Simulation summary

Q: What does r2SCAN+U shifted to the HSE06 gap give for LiAc3Co2O9 (P-3m1, No. 164)?
A: The refractive index at long wavelengths is 2.50, the electronic permittivity is 6.27, the refractive index at 589 nm is 2.78, the birefringence at long wavelengths is 0.018, the birefringence at 589 nm is 0.059 and the onset of direct absorption at 1 per μm is 2.66 eV.

Q: What does r2SCAN shifted to the HSE06 gap give for RbBeRhSe3 (Cmcm, No. 63)?
A: The refractive index at long wavelengths is 3.29, the electronic permittivity is 10.9, the refractive index at 589 nm is 3.36, the birefringence at long wavelengths is 1.495, the birefringence at 589 nm is 0.265 and the onset of direct absorption at 1 per μm is 1.02 eV.

Task: estimate the r2SCAN+rVV10 shifted to the HSE06 gap result for C12H22Er2O23 (P1).
Answer: refractive index at long wavelengths 1.59, electronic permittivity 2.54, refractive index at 589 nm 1.61, birefringence at long wavelengths 0.046, birefringence at 589 nm 0.049 and Abbe number 64

Task: estimate the r2SCAN+rVV10 shifted to the HSE06 gap result for C12H18N6O (C2/c).
Answer: refractive index at long wavelengths 1.76, electronic permittivity 3.10, refractive index at 589 nm 1.82, birefringence at long wavelengths 0.432, birefringence at 589 nm 0.525 and Abbe number 17